CaIn₂Si₂ (calcium indium silicide) [P-3m1] by DFT-LDA -> theoretical band-gap energy 0.00 eV